| compound | space group | case | theory | remark | result |
|---|---|---|---|---|---|
| reaction of the SiGe model cluster GeH(SiH3)(OH)-SiH3 with OH⁻ and N(CH3)4⁺ in water that breaks the Ge–Si bond | - | 3 further explicit waters, etchant at 1 mol/L, its parts already together, an alternative to the lowest path found, associative path | LC-ωPBE-D3(BJ)/SMD//B3LYP-D4 | this method missed its lab check; the vibrations don't confirm a saddle; ωB97M-V's barriers for Ge and SiGe are far above those from measured etch rates | free energy of activation ΔG_act (25 °C, max. rise from reactants or any prior minimum) 94.2 kJ/mol |
| interstitial H in amorphous In-Mg oxide (In:Mg = 5:1) | - | 18 sampled sites that can trap electrons, Fermi level at the conduction band minimum | HISS | a learned potential made the glass; not checked against measurements | fraction of sites with thermodynamically stable charge state +1 100 % |
| monoclinic ZrO2(-111) hydroxylated to 4.5 bridged OH groups/nm² | - | surface O atom (bonded to 3 Zr, and to Zr of the adsorbate; 0.8 Å below the adsorbate-free surface's top heavy atom) beside intact adsorbed Zr(NEtMe)4, coverage 0.75 per nm² | r2SCAN+rVV10 | a bond of the surface opens | shortest O–Zr bond length 2.19 Å; longest O–Zr bond length 2.31 Å; oxygen–zirconium bond distance to the adsorbate 2.28 Å |
| interstitial H in amorphous In-Sn oxide (In:Sn = 9:1) | - | - | HISS | a learned potential made the glass; not checked against measurements | σ[ε(+1/-1)] over sites (q = -1: hydride only) 0.23 eV |
| amorphous ternary oxide containing indium and gallium in a mole ratio of 1 to 2 | - | O atom (bonded to 2 In and 1 Ga at 1.89 to 2.13 Å), defect-free, quenched sample 5 | DFT (r2SCAN) | such values missed their lab check; a learned potential made the glass | NQCC C_Q for ¹⁷O 4.27 MHz; asymmetry parameter of the nuclear quadrupole interaction 0.12 |
| IGZO | R3m, #160 | F_O, ordered model, (1 Ga + 3 Zn)-coordinated O site, charge +1, no free-carrier scattering, 1e20 defects/cm³ | r2SCAN + T-matrix and Boltzmann transport | this method missed its lab check on dopants that give free carriers; the defect's scattering is probably a little low; the real, disordered material conducts heat much less well | average rate of phonon scattering by defects at 0.5 THz from bond-stiffness changes alone 0.0089 ns⁻¹; average rate of phonon scattering by defects at 1 THz from bond-stiffness changes alone 0.26 ns⁻¹ |
| metallic silver | Fm-3m, #225 | Be substituting for Ag at the (111) coherent twin boundary, relative to its site in the bulk | r2SCAN (VASP) | not checked against measurements | site energy ΔE in a hexagonal (ABA) stacking environment, 0.0 Å from the central plane of the planar defect -0.013 eV; segregation energy in a cubic-stacked layer 2.4 Å from the fault centre 0.006 eV; segregation energy in a cubic-stacked layer 4.8 Å from the fault centre 0.000 eV |
| HfZrO4 | Pc | Ga on Hf's site next to interstitial H, polar orthorhombic phase, Hf and Zr in alternate (001) planes, charge -1, spin 1/2, about C1 symmetry, nucleus: Hf with 7 O at 2.05 to 2.25 Å, 3.39 Å from the atom with the most spin | r2SCAN on HSE06 geometries | this charge is never the stable one; the isotropic part lacks core polarization | A_iso(¹⁷⁷Hf) 2.56 MHz; dipolar ¹⁷⁷Hf hyperfine coupling constant T (A∥ = a_iso + 2T) 0.40 MHz |
| amorphous ternary oxide containing indium and zinc in a mole ratio of 2 to 1 | - | In atom (bonded to 6 O; 3.49 Å from the defect) at interstitial H (charge -1; as a hydroxyl; nearest metals Zn at 2.2 Å, In at 2.3 Å, In at 2.4 Å, In at 2.6 Å and Zn at 2.7 Å) | HSE06 on r2SCAN geometries | such values missed their lab check, which had only other elements; a learned potential made the glass; it may ionize in a larger cell; metals trap two of the electrons, and in HSE06 such forms are almost never as stable as charge +1; includes a lasting rearrangement of the glass | ¹¹⁵In quadrupolar coupling constant C_Q 157 MHz |
| amorphous Ga-Zn oxide (Ga:Zn = 2:1) | - | O atom (of a hydroxyl; neighbours Ga at 1.84 Å (which has 4 O), Zn at 2.00 Å (4 O); H at 0.973 Å; 0.97 Å from the defect) at interstitial H (charge +1; as a hydroxyl; nearest metals Ga at 2.5 Å, Zn at 2.6 Å, Ga at 3.2 Å, Zn at 3.3 Å and Ga at 3.3 Å) | DFT (r2SCAN) | such values missed their lab check; a learned potential made the glass; includes a lasting rearrangement of the glass; the sign means little, as η is near 1 | NQCC C_Q for ¹⁷O 7.31 MHz; asymmetry parameter of the nuclear quadrupole interaction 0.87 |
| non-crystalline In–Ga–Zn oxide with [In]:[Ga]:[Zn] = 2:1:3 | - | H atom (neighbours Zn at 1.66 Å (which has 2 O), In at 1.79 Å (5 O); nearest O at 2.62 and 2.64 Å) at an O vacancy with one H 3.0 Å away (charge 0; as H on metal; the missing O was bonded to 2 In and 2 Zn; the metals nearest to the vacant site are In at 1.8 Å, Zn at 2.1 Å, Zn at 2.1 Å, Zn at 2.5 Å and Zn at 3.4 Å) | HSE06 on r2SCAN geometries | a learned potential made the glass; the structure isn't a minimum in HSE06; this form is never the stable one in HSE06 | l = 0 component of the spin population in the atom's PAW augmentation sphere 0.005 electrons |
| bond-breaking step CH2CHCHCH2* → CH2CHCCH2* + H* on oxygen-precovered rhodium (211), 5.6 O nm⁻² | - | 1.07 nm² cell | optB88-vdW//rev-vdW-DF2 | not checked against measurements; the layer rearranges into a higher form than its reference, and a lower one may exist; the search may have missed a lower arrangement of the layer | surface reaction energy ΔE, each adsorbate in its own cell 0.73 eV |